DFT results

r²SCAN run on Fr2KInH2F4 in I4/mmm finished: ε(0) = 8